Simulation summary

crystal, space group, system, functional, remark, surface energy [J m-2]
Mo2TcSi (1 0 1) surface, "P42/mmc, #131", -, r2SCAN, -, 2.62
Mg(OH)Br (21-30) surface, "P63mc, #186", -, r2SCAN+rVV10, -, 0.33
KSbSe2 (0 1 0) surface, "Cc, #9", -, r2SCAN+rVV10, -, 0.20
Tl2Sb2O(AsO4)2 (0 1 1) surface, "P21/c, #14", -, r2SCAN, perhaps lowered by a distortion, 0.18
GeSi (0 1 0) surface, "P21, #4", -, r2SCAN, -, 1.31
α-Ge3N4 (0001) surface, -, -, r2SCAN, -, 2.11
BeGa2O4 (1 1 0) surface, "Pnma, #62", -, r2SCAN, -, 1.74
chalcopyrite ZnSnAs2 (2 1 3) surface, -, -, r2SCAN, may be polar, 0.81
PbSiF6 (1 0 -2) surface, "P-1, #2", -, r2SCAN+rVV10, -, 0.38
BaBiFeTiO6, Pmc21, (110) surface, r2SCAN+U, -, 0.96
FeAlO2(OH)2 (0 1 1) surface, "Pmn21, #31", -, r2SCAN+rVV10, may be polar, 1.23
Hf3SiC4 (10-17) surface, "R3m, #160", -, r2SCAN, -, 1.60
Sn3SbTe2, P-3m1, (01-12) surface, r2SCAN+rVV10, -, 0.39
Be2GeO4 (1 0 0) surface, "I-4, #82", -, r2SCAN, -, 1.45
Na2Cd3SnO6 (11-24) surface, "P3112, #151", -, r2SCAN, -, 0.74
Lu2WO6 (1 0 2) surface, "P2/c, #13", -, r2SCAN, -, 1.22